Calculated properties

## otherwise H-covered Si(110), band of the symmetric Ge-H stretch of GeH3 bonded to Ge (one mode per cell) at the reacting site after the step GeH4(g) → GeH3* + H* (at two bonded surface atoms (bare Ge and bare Ge)), 1.3 nm² cell
DFT (PBEsol) results
remark: not checked against measurements; the product may have lower forms; rough, from few k-points
IIR per cell (in-plane, x + y): 3.2 km/mol